First-principles data

| Crystal | Symmetry | Theory | Result |
|---|---|---|---|
| rhodium indium phosphide Rh$_2$InP | #59 | r²SCAN | n(Rh 4d) per atom summed over filled states 8.2; mean energy of the filled rhodium 4d states measured from the Fermi level -3.22 eV; n(In 5s) per atom summed over filled states 1.2; mean energy of the filled indium 5s states measured from the Fermi level -5.83 eV; n(In 5p) per atom summed over filled states 1.9; mean energy of the filled indium 5p states measured from the Fermi level -3.34 eV |
| C$_{12}$H$_8$Br$_2$O | #37 | r²SCAN+rVV10 | n(Br 4p) per atom summed over filled states 5.0; mean energy of the filled bromine 4p states measured from the valence band edge -2.31 eV |
| cadmium protactinium oxide CdPa$_4$O$_{10}$ | #87 | r²SCAN | n(Cd 4d) per atom summed over filled states 9.9; mean energy of the filled cadmium 4d states measured from the Fermi level -9.82 eV; n(Pa 6d) per atom summed over filled states 1.4; mean energy of the filled protactinium 6d states measured from the Fermi level -6.76 eV; n(Pa 5f) per atom summed over filled states 1.6; mean energy of the filled protactinium 5f states measured from the Fermi level -3.92 eV |
| Ni$_7$Al$_{12}$ intermetallic | #2 | r²SCAN | n(Ni 3d) per atom summed over filled states 8.9; mean energy of the filled nickel 3d states measured from the Fermi level -2.68 eV; n(Al 3p) per atom summed over filled states 2.3; mean energy of the filled aluminum 3p states measured from the Fermi level -4.61 eV |
| strontium silver plutonium sulfide SrAgPuS$_3$ | #63 | r²SCAN | n(Ag 4d) per atom summed over filled states 9.7; mean energy of the filled silver 4d states measured from the valence band edge -4.70 eV; n(Pu 6d) per atom summed over filled states 2.1; n(Pu 5f) per atom summed over filled states 5.3; mean energy of the filled plutonium 5f states measured from the valence band edge -0.85 eV; n(S 3p) per atom summed over filled states 4.9 |
| Ta$_5$Mo$_4$Zn intermetallic | #123 | r²SCAN | n(Ta 5d) per atom summed over filled states 4.0; mean energy of the filled tantalum 5d states measured from the Fermi level -2.10 eV; n(Mo 4d) per atom summed over filled states 5.3; mean energy of the filled molybdenum 4d states measured from the Fermi level -2.03 eV; n(Zn 3d) per atom summed over filled states 9.9; mean energy of the filled zinc 3d states measured from the Fermi level -7.29 eV |
| elpasolite-type Cs$_2$AgInF$_6$ | - | r²SCAN | n(Cs 5p) per atom summed over filled states 5.9; mean energy of the filled cesium 5p states measured from the valence band edge -6.69 eV; n(Ag 4d) per atom summed over filled states 10; mean energy of the filled silver 4d states measured from the valence band edge -0.79 eV; n(In 5s) per atom summed over filled states 0.4; mean energy of the filled indium 5s states measured from the valence band edge -6.19 eV |
| strontium nickel antimonide SrNi$_2$Sb$_2$ | #139 | r²SCAN | n(Ni 3d) per atom summed over filled states 9.0; mean energy of the filled nickel 3d states measured from the Fermi level -1.80 eV; n(Sb 5s) per atom summed over filled states 1.7; mean energy of the filled antimony 5s states measured from the Fermi level -10.11 eV; n(Sb 5p) per atom summed over filled states 3.9; mean energy of the filled antimony 5p states measured from the Fermi level -3.65 eV |
| CaPd3Ti4O12 | Im-3 | r²SCAN | n(Pd 4d) per atom summed over filled states 8.5; mean energy of the filled palladium 4d states measured from the valence band edge -2.01 eV; n(Ti 3d) per atom summed over filled states 1.9; mean energy of the filled titanium 3d states measured from the valence band edge -4.77 eV; n(O 2p) per atom summed over filled states 4.9; mean energy of the filled oxygen 2p states measured from the valence band edge -4.13 eV |
| barium magnesium thorium selenide Ba$_2$MgThSe$_5$ | #36 | r²SCAN+rVV10 | n(Ba 5p) per atom summed over filled states 6.0; mean energy of the filled barium 5p states measured from the valence band edge -12.06 eV; n(Th 6d) per atom summed over filled states 2.3; n(Th 5f) per atom summed over filled states 0.6; mean energy of the filled thorium 5f states measured from the valence band edge -1.07 eV; n(Se 4p) per atom summed over filled states 5.1 |
| cesium protactinium uranium selenide Cs$_3$PaU$_2$Se$_6$ | #12 | r²SCAN+rVV10 | n(Cs 5p) per atom summed over filled states 6.0; mean energy of the filled cesium 5p states measured from the Fermi level -10.45 eV; n(Pa 6d) per atom summed over filled states 2.4; n(Pa 5f) per atom summed over filled states 1.8; mean energy of the filled protactinium 5f states measured from the Fermi level -1.18 eV; n(U 6d) per atom summed over filled states 2.1 |
| LuCmV$_2$O$_8$ | #119 | r²SCAN | n(Lu 5d) per atom summed over filled states 1.1; mean energy of the filled lutetium 5d states measured from the valence band edge -3.54 eV; n(Lu 4f) per atom summed over filled states 14; mean energy of the filled lutetium 4f states measured from the valence band edge -2.68 eV; Cm 6d orbital occupancy per atom 1.1; centre of the filled Cm 6d band with respect to the valence band maximum -3.53 eV |
| CaLaSeS | R3m | r²SCAN+rVV10 | n(La 5d) per atom summed over filled states 2.1; n(La 4f) per atom summed over filled states 0.2; mean energy of the filled lanthanum 4f states measured from the Fermi level -2.98 eV; n(Se 4p) per atom summed over filled states 4.9; mean energy of the filled selenium 4p states measured from the Fermi level -4.17 eV; n(S 3p) per atom summed over filled states 4.9 |
| ThSiH | Cmcm | r²SCAN | n(H 1s) per atom summed over filled states 1.0; mean energy of the filled hydrogen 1s states measured from the Fermi level -5.38 eV |
| BaAl$_2$GeSi | #156 | r²SCAN | n(Ge 4p) per atom summed over filled states 3.5; mean energy of the filled germanium 4p states measured from the Fermi level -2.50 eV; n(Si 3p) per atom summed over filled states 3.5; mean energy of the filled silicon 3p states measured from the Fermi level -2.56 eV |
| cesium gold neptunium telluride CsAuNpTe$_3$ | #63 | r²SCAN+rVV10 | n(Cs 5p) per atom summed over filled states 6.0; mean energy of the filled cesium 5p states measured from the valence band edge -8.51 eV; n(Au 5d) per atom summed over filled states 9.7; mean energy of the filled gold 5d states measured from the valence band edge -3.88 eV; n(Np 6d) per atom summed over filled states 2.4; n(Np 5f) per atom summed over filled states 4.1 |
| Ba$_3$Ag$_2$Bi$_4$ intermetallic | #12 | r²SCAN+rVV10 | n(Bi 6p) per atom summed over filled states 4.2; mean energy of the filled bismuth 6p states measured from the Fermi level -2.18 eV |
| silver mercury protactinium bromide AgHgPaBr$_6$ | #163 | r²SCAN+rVV10 | n(Ag 4d) per atom summed over filled states 9.9; mean energy of the filled silver 4d states measured from the valence band edge -2.70 eV; n(Hg 5d) per atom summed over filled states 10; mean energy of the filled mercury 5d states measured from the valence band edge -4.14 eV; n(Pa 6d) per atom summed over filled states 2.6; n(Pa 5f) per atom summed over filled states 1.7 |
| chalcopyrite BeGeN$_2$ | - | r²SCAN | n(Ge 4s) per atom summed over filled states 0.9; mean energy of the filled germanium 4s states measured from the valence band edge -9.13 eV; n(Ge 4p) per atom summed over filled states 1.2; mean energy of the filled germanium 4p states measured from the valence band edge -4.00 eV; n(N 2p) per atom summed over filled states 4.3; mean energy of the filled nitrogen 2p states measured from the valence band edge -3.05 eV |
| uranyl metavanadate (UV$_2$O$_8$) | #62 | r²SCAN | n(U 6d) per atom summed over filled states 1.6; mean energy of the filled uranium 6d states measured from the valence band edge -3.12 eV; n(U 5f) per atom summed over filled states 2.6; mean energy of the filled uranium 5f states measured from the valence band edge -1.68 eV; n(V 3d) per atom summed over filled states 2.9; mean energy of the filled vanadium 3d states measured from the valence band edge -3.23 eV |
| Y2ScSi2 | P4/mbm | r²SCAN | n(Y 4d) per atom summed over filled states 2.2; mean energy of the filled yttrium 4d states measured from the Fermi level -2.03 eV; n(Sc 3d) per atom summed over filled states 1.6; mean energy of the filled scandium 3d states measured from the Fermi level -1.43 eV; n(Si 3p) per atom summed over filled states 3.2; mean energy of the filled silicon 3p states measured from the Fermi level -2.55 eV |
| yttrium zirconium oxide Y$_4$Zr$_3$O$_{12}$ | #1 | r²SCAN | n(Y 4d) per atom summed over filled states 1.2; mean energy of the filled yttrium 4d states measured from the valence band edge -2.26 eV; n(Zr 4d) per atom summed over filled states 1.7; mean energy of the filled zirconium 4d states measured from the valence band edge -2.75 eV; n(O 2p) per atom summed over filled states 4.9; mean energy of the filled oxygen 2p states measured from the valence band edge -1.69 eV |
| Cs$_4$HCl$_2$F | #10 | r²SCAN+rVV10 | n(Cs 5p) per atom summed over filled states 6.0; mean energy of the filled cesium 5p states measured from the valence band edge -7.88 eV; n(H 1s) per atom summed over filled states 1.6; mean energy of the filled hydrogen 1s states measured from the valence band edge -0.10 eV; n(Cl 3p) per atom summed over filled states 5.8; mean energy of the filled chlorine 3p states measured from the valence band edge -2.30 eV |
| La2Pd6Ge3 | P-62m | r²SCAN | n(La 5d) per atom summed over filled states 2.0; mean energy of the filled lanthanum 5d states measured from the Fermi level -2.61 eV; n(La 4f) per atom summed over filled states 0.2; mean energy of the filled lanthanum 4f states measured from the Fermi level -2.06 eV; n(Pd 4d) per atom summed over filled states 9.3; mean energy of the filled palladium 4d states measured from the Fermi level -3.08 eV |
| Co$_2$AgZn$_3$ intermetallic | #65 | r²SCAN | n(Co 3d) per atom summed over filled states 7.9; mean energy of the filled cobalt 3d states measured from the Fermi level -2.25 eV; n(Ag 4d) per atom summed over filled states 9.8; mean energy of the filled silver 4d states measured from the Fermi level -5.67 eV; n(Zn 3d) per atom summed over filled states 10; mean energy of the filled zinc 3d states measured from the Fermi level -7.63 eV |
| Gd2LuSbO7 | Imma | r²SCAN | n(O 2p) per atom summed over filled states 5.0; mean energy of the filled oxygen 2p states measured from the valence band edge -2.62 eV |
| AcAu3Si | I4mm | r²SCAN | n(Ac 6d) per atom summed over filled states 2.2; mean energy of the filled actinium 6d states measured from the Fermi level -3.27 eV; n(Ac 5f) per atom summed over filled states 0.5; mean energy of the filled actinium 5f states measured from the Fermi level -3.61 eV; n(Au 5d) per atom summed over filled states 9.6; mean energy of the filled gold 5d states measured from the Fermi level -4.98 eV |
| CrP$_2$O$_6$ | #15 | r²SCAN+U | n(Cr 3d) per atom summed over filled states 4.3; mean energy of the filled chromium 3d states measured from the valence band edge -1.64 eV; n(P 3p) per atom summed over filled states 0.9; mean energy of the filled phosphorus 3p states measured from the valence band edge -7.92 eV; n(O 2p) per atom summed over filled states 4.7; mean energy of the filled oxygen 2p states measured from the valence band edge -5.83 eV |
| NH4Be(NH3)F3·NH3 | P212121 | r²SCAN+rVV10 | n(N 2p) per atom summed over filled states 4.3; mean energy of the filled nitrogen 2p states measured from the valence band edge -4.64 eV; n(H 1s) per atom summed over filled states 0.5; mean energy of the filled hydrogen 1s states measured from the valence band edge -5.82 eV; n(F 2p) per atom summed over filled states 5.7; mean energy of the filled fluorine 2p states measured from the valence band edge -2.59 eV |
| C$_{10}$H$_{10}$N$_{12}$NiO$_2$ | #14 | r²SCAN+rVV10 | n(Ni 3d) per atom summed over filled states 8.3; mean energy of the filled nickel 3d states measured from the valence band edge -1.49 eV; n(C 2p) per atom summed over filled states 2.4; mean energy of the filled carbon 2p states measured from the valence band edge -5.55 eV; n(O 2p) per atom summed over filled states 5.1; mean energy of the filled oxygen 2p states measured from the valence band edge -4.62 eV |
| rhenium germanide Re$_3$Ge$_7$ | #63 | r²SCAN | n(Re 5d) per atom summed over filled states 6.2; mean energy of the filled rhenium 5d states measured from the Fermi level -3.08 eV; n(Ge 4s) per atom summed over filled states 1.4; mean energy of the filled germanium 4s states measured from the Fermi level -9.07 eV; n(Ge 4p) per atom summed over filled states 2.6; mean energy of the filled germanium 4p states measured from the Fermi level -4.39 eV |
| La$_3$SiN$_3$Se$_2$ | #148 | r²SCAN | n(N 2p) per atom summed over filled states 4.2; mean energy of the filled nitrogen 2p states measured from the valence band edge -1.68 eV; n(Se 4p) per atom summed over filled states 4.7; mean energy of the filled selenium 4p states measured from the valence band edge -1.35 eV |